{"compound": "Ga-Al compound GaAl2", "space_group": "I4/mmm", "system": "(001) surface, slab thickness = 11.7 Å", "method": "PBE", "electron work function [eV]": 4.26}
{"compound": "Cd2V2O7", "space_group": "C2/m", "system": "(110) surface, 5.5 Å film", "method": "vdW-DF", "remark": "doubtful: it includes the strain energy of another functional's geometry", "surface energy per unit area [J/m2]": 0.51}
{"compound": "Pt-In-Sn compound PtInSn", "space_group": "Pmmn", "system": "(010) surface, slab thickness = 4.5 Å", "method": "PBEsol", "electron work function [eV]": 4.43}
{"compound": "Cd6Mg5HgS6Te6", "space_group": "P31m", "method": "PBEsol", "calculated band gap Eg [eV]": 0.44}
{"compound": "ruthenium iridium silicide RuIr2Si6", "space_group": "I4/mmm", "system": "(100) surface, slab thickness = 7.9 Å", "method": "PET-OMat-S (machine-learned potential)", "surface energy per unit area [J/m2]": 1.27}
{"compound": "Au9HgSn2", "space_group": "C2", "system": "(100) surface, 4.4 Å film", "method": "PBE+D3(BJ)", "remark": "doubtful", "N(E) within ~0.2 eV of EF [states/eV per atom]": 0.295}
{"compound": "wurtzite InP(11-20) surface", "space_group": "P6_3mc", "system": "slab thickness = 6.3 Å", "method": "r2SCAN", "surface energy per unit area [J/m2]": 0.70, "experimental value": "InP (F-43m): surface energy 0.86 J/m² ((110) face, fracture surface energy)"}
{"compound": "iridium telluride IrTe2", "space_group": "P-3m1", "method": "PBE", "unit-cell edge length a [angstrom]": 3.975, "c-axis length [angstrom]": 5.509, "crystal density [g/cm3]": 9.855, "average nearest-neighbor distance [angstrom]": 2.670, "smallest interatomic separation [angstrom]": 2.670, "experimental value": "a = 3.93, c = 5.393 Å (CdI2 type), density 10.3 g/cm³ (X-ray density)"}
{"compound": "Ca6As2Cl3Br3", "space_group": "P-4m2", "system": "Te at the Cl position (site 2 of 2), 1 of 6 replaced", "method": "PBEsol", "remark": "doubtful", "net spin magnetic moment per cell [Bohr magnetons]": 0.408, "largest local spin magnetic moment μ_spin [Bohr magnetons]": 0.077}
{"compound": "potassium scandium oxide KScO2", "space_group": "R-3m", "method": "PBE", "calculated band gap Eg [eV]": 3.69}
{"compound": "SnGeS2", "space_group": "P2_1/m", "system": "2D sheet, 1L", "method": "rev-vdW-DF2", "ionization energy [eV]": 5.01}
{"compound": "WMo3", "space_group": "Cmmm", "method": "PBE", "N(E) within ~0.2 eV of EF [states/eV per atom]": 0.578, "mean magnitude of the group velocity on the Fermi surface [10⁵ m/s]": 7.397}
{"compound": "GeCr2SiSe6", "space_group": "R3", "system": "2D sheet, 1L", "method": "rVV10", "average nearest-neighbor distance [angstrom]": 2.410, "thickness d from the bottommost to the topmost atom [angstrom]": 3.291, "unit-cell edge length a [angstrom]": 6.362}
{"compound": "CaFCl", "space_group": "P6_3/mmc", "system": "La at the Ca position, 1 of 8 replaced", "method": "PBE", "remark": "doubtful: it includes the strain energy of another functional's geometry", "substitutional energy [eV]": 1.72}
{"compound": "cobalt nickel silicide CoNi3Si8", "space_group": "Cmmm", "system": "neutral Ni-site vacancy (site 1 of 2), 24-atom supercell", "method": "PBEsol", "N(E) within ~0.4 eV of EF [states/eV per atom]": 0.291}
{"compound": "niobium molybdenum telluride NbMoTe4", "space_group": "P-6m2", "system": "ε_biaxial = +2.4%, strain plane (0001)", "method": "LDA", "N(E) within ~0.4 eV of EF [states/eV per atom]": 0.449}